Computed values

Task: estimate the r2SCAN meta-GGA result for Ca2MgPt3Ge4 [P-4m2].
Answer: ΔEf -0.76 eV/atom

Q: What does r2SCAN meta-GGA give for TaWZn4 [F-43m]?
A: The ΔEf is -0.07 eV/atom.

Q: What does r²SCAN+rVV10 give for Na2BaAg2Sb2 [R-3m]?
A: The ΔEf is -0.63 eV/atom.

Task: estimate the r2SCAN meta-GGA result for PdPtB [Fdd2].
Answer: ΔEf -0.29 eV/atom